According to r²SCAN, Ga1 Ir1 Zr1 (P-62m) has an E_f of -0.9 eV per atom.